Calculations on diffusion of Si along the fcc Ir Σ5 (210)[001] symmetric tilt GB with r²SCAN (remark: this method missed its lab check) yield an activation energy for migration of the Si–vacancy pair on Ir sites along [001] of 1.36 eV, an activation energy for migration of the Si–vacancy pair on Ir sites along [12̄0] of 2.07 eV, an Em(Si_i) along [001], interstitial or interstitialcy of 1.82 eV and an Em(Si_i) along [12̄0], interstitial or interstitialcy of 2.20 eV.